r2SCAN meta-GGA run on Pd4Ag4Au5 [I4/m, tetragonal] finished: ⟨V_Bader⟩(Pd) = 16.0 Å^3, ⟨V_Bader⟩(Ag) = 15.2 Å^3, ⟨V_Bader⟩(Au) = 18.1 Å^3
r²SCAN+rVV10 run on C15H6BrNO3 [P-1, triclinic] finished: ⟨V_Bader⟩(C) = 9.4 Å^3, ⟨V_Bader⟩(H) = 5.3 Å^3, ⟨V_Bader⟩(O) = 15.5 Å^3, ⟨V_Bader⟩(N) = 21.7 Å^3, ⟨V_Bader⟩(Br) = 36.0 Å^3
r2SCAN meta-GGA run on ScZr4N [C2/c, monoclinic] finished: ⟨V_Bader⟩(Sc) = 14.9 Å^3, ⟨V_Bader⟩(Zr) = 23.7 Å^3, ⟨V_Bader⟩(N) = 12.1 Å^3
r2SCAN meta-GGA run on Cs3RbZn2F9 [P-3m1] finished: ⟨V_Bader⟩(Cs) = 32.0 Å^3, ⟨V_Bader⟩(Rb) = 22.1 Å^3, ⟨V_Bader⟩(Zn) = 8.3 Å^3, ⟨V_Bader⟩(F) = 14.4 Å^3
r2SCAN meta-GGA run on Ag(BF4)F [P4/n, tetragonal] finished: ⟨V_Bader⟩(Ag) = 15.1 Å^3, ⟨V_Bader⟩(B) = 1.0 Å^3, ⟨V_Bader⟩(F) = 14.5 Å^3
r2SCAN meta-GGA run on Ti3Mn2Al [P4/mmm] finished: ⟨V_Bader⟩(Ti) = 10.6 Å^3, ⟨V_Bader⟩(Mn) = 17.1 Å^3, ⟨V_Bader⟩(Al) = 18.7 Å^3
r²SCAN+rVV10 run on C12H7N3OS [Cc] finished: ⟨V_Bader⟩(C) = 9.7 Å^3, ⟨V_Bader⟩(H) = 6.3 Å^3, ⟨V_Bader⟩(O) = 17.8 Å^3, ⟨V_Bader⟩(N) = 18.3 Å^3, ⟨V_Bader⟩(S) = 25.2 Å^3
r2SCAN meta-GGA run on La3PdO [Pnma, orthorhombic] finished: ⟨V_Bader⟩(La) = 25.8 Å^3, ⟨V_Bader⟩(Pd) = 32.3 Å^3, ⟨V_Bader⟩(O) = 13.8 Å^3
r2SCAN meta-GGA run on VFe6Sn [P4/mmm, tetragonal] finished: ⟨V_Bader⟩(V) = 10.4 Å^3, ⟨V_Bader⟩(Fe) = 12.6 Å^3, ⟨V_Bader⟩(Sn) = 17.4 Å^3
r2SCAN meta-GGA run on ScTa2(P2O7)3 [P21/c, monoclinic] finished: ⟨V_Bader⟩(Sc) = 8.3 Å^3, ⟨V_Bader⟩(Ta) = 9.6 Å^3, ⟨V_Bader⟩(P) = 2.8 Å^3, ⟨V_Bader⟩(O) = 16.7 Å^3
r2SCAN meta-GGA run on Zn17Al2 [R-3m, rhombohedral] finished: ⟨V_Bader⟩(Zn) = 15.4 Å^3, ⟨V_Bader⟩(Al) = 16.3 Å^3
r2SCAN meta-GGA run on Na3Y(PO4)2 [C2/m, monoclinic] finished: ⟨V_Bader⟩(Na) = 8.5 Å^3, ⟨V_Bader⟩(Y) = 12.5 Å^3, ⟨V_Bader⟩(P) = 2.8 Å^3, ⟨V_Bader⟩(O) = 16.3 Å^3
r2SCAN meta-GGA run on BaCr6S8 [R-3, rhombohedral] finished: ⟨V_Bader⟩(Ba) = 26.3 Å^3, ⟨V_Bader⟩(Cr) = 10.8 Å^3, ⟨V_Bader⟩(S) = 25.3 Å^3
r2SCAN meta-GGA run on Eu2RhPdGa4 [Amm2, orthorhombic] finished: ⟨V_Bader⟩(Eu) = 20.1 Å^3, ⟨V_Bader⟩(Rh) = 21.6 Å^3, ⟨V_Bader⟩(Pd) = 21.5 Å^3, ⟨V_Bader⟩(Ga) = 19.3 Å^3
r²SCAN+rVV10 run on C11H8FN3O [Pc] finished: ⟨V_Bader⟩(C) = 9.2 Å^3, ⟨V_Bader⟩(H) = 5.6 Å^3, ⟨V_Bader⟩(O) = 17.8 Å^3, ⟨V_Bader⟩(N) = 15.2 Å^3, ⟨V_Bader⟩(F) = 15.2 Å^3
r2SCAN meta-GGA run on Ta7Mo5 [Cmmm, orthorhombic] finished: ⟨V_Bader⟩(Ta) = 16.7 Å^3, ⟨V_Bader⟩(Mo) = 17.2 Å^3
r²SCAN+rVV10 run on La6P2SeS3 [C2/m, monoclinic] finished: ⟨V_Bader⟩(La) = 22.6 Å^3, ⟨V_Bader⟩(P) = 31.6 Å^3, ⟨V_Bader⟩(Se) = 32.0 Å^3, ⟨V_Bader⟩(S) = 29.1 Å^3
r2SCAN meta-GGA run on La2Co2Sn [Cmmm, orthorhombic] finished: ⟨V_Bader⟩(La) = 23.2 Å^3, ⟨V_Bader⟩(Co) = 19.0 Å^3, ⟨V_Bader⟩(Sn) = 34.3 Å^3
r2SCAN meta-GGA run on Mg2NbPt3 [P4/mmm, tetragonal] finished: ⟨V_Bader⟩(Mg) = 5.1 Å^3, ⟨V_Bader⟩(Nb) = 13.1 Å^3, ⟨V_Bader⟩(Pt) = 23.6 Å^3
r2SCAN meta-GGA run on Sr2InRuO6 [C2/m, monoclinic] finished: ⟨V_Bader⟩(Sr) = 16.1 Å^3, ⟨V_Bader⟩(In) = 10.9 Å^3, ⟨V_Bader⟩(Ru) = 9.6 Å^3, ⟨V_Bader⟩(O) = 12.9 Å^3
r2SCAN meta-GGA run on BaAl2Si2 [I4/mmm, tetragonal] finished: ⟨V_Bader⟩(Ba) = 27.4 Å^3, ⟨V_Bader⟩(Al) = 8.4 Å^3, ⟨V_Bader⟩(Si) = 35.4 Å^3
r2SCAN meta-GGA run on Ag2Zn5Ga4 [C2/m, monoclinic] finished: ⟨V_Bader⟩(Ag) = 19.3 Å^3, ⟨V_Bader⟩(Zn) = 15.4 Å^3, ⟨V_Bader⟩(Ga) = 17.6 Å^3
r2SCAN meta-GGA run on LaAgAu2Al2 [P-3m1, trigonal] finished: ⟨V_Bader⟩(La) = 22.8 Å^3, ⟨V_Bader⟩(Ag) = 18.8 Å^3, ⟨V_Bader⟩(Au) = 30.9 Å^3, ⟨V_Bader⟩(Al) = 10.0 Å^3
r2SCAN meta-GGA run on MgPd12In3 [P4/mmm, tetragonal] finished: ⟨V_Bader⟩(Mg) = 5.4 Å^3, ⟨V_Bader⟩(Pd) = 17.0 Å^3, ⟨V_Bader⟩(In) = 14.5 Å^3